a C dangling bond (backed by three Si) near the interface of SiO2 on the polar faces of 4H-SiC (model 3), 0.8 Å into the 4H-SiC from interface 2, the C face, (000-1), of 4H-SiC against SiO2, total charge +1, reaction: C-H + H in a bond of the channel → bare C + H2 / r2SCAN + harmonic transition-state theory (remark: one path at one site in one model; the bonds that change differ from those named; more than one step, with one saddle converged; a lower spin state wasn't relaxed; only H's modes are counted; no tunnelling; the same calculation in HSE06 missed its lab check) / kinetic isotope effect on the forward rate, hydrogen over deuterium (at 125 °C): 5.6 / kinetic isotope effect on the forward rate, hydrogen over deuterium (at 400 °C): 2.5 / kinetic isotope effect on the reverse rate, hydrogen over deuterium (at 125 °C): 2.2 / kinetic isotope effect on the reverse rate, hydrogen over deuterium (at 400 °C): 1.8
O vacancy near the interface of SiO2 on Si0.5Ge0.5(001) strained to Si, 2.0 Å into the amorphous SiO2 from interface 1, total charge 0, reaction: Si-Si + HF → Si-F + H-Si / r2SCAN + harmonic transition-state theory (remark: one path at one site in one model; an end point may not be fully relaxed; more than one step, with one saddle converged; only H's modes are counted; no tunnelling; not checked against measurements) / kinetic isotope effect on the forward rate, hydrogen over deuterium (at 125 °C): 4.2 / kinetic isotope effect on the forward rate, hydrogen over deuterium (at 400 °C): 2.5